DFT results

r2SCAN run on amorphous InGaZnO₄, O atom (of a hydroxyl; neighbours Ga at 1.98 Å (which has 5 O), In at 2.14 Å (6 O); H at 0.988 Å; 0.99 Å from the defect) at interstitial H (charge -1; as a hydroxyl; nearest metals Ga at 2.5 Å, In at 2.6 Å, Zn at 2.8 Å, Zn at 2.9 Å and In at 3.1 Å) (remark: not checked against measurements; a learned potential made the glass; it may ionize in a larger cell; metals trap two of the electrons, and in HSE06 such forms are almost never as stable as charge +1; without the cell's charged background, about 0.2 eV higher per unit of positive charge; with the core hole its sign may differ) finished: initial-state O 1s binding-energy shift (relative to its element's mean in the defect-free film) = 0.26 eV, initial-state O 1s binding-energy shift (relative to the same atom without the defect) = 0.08 eV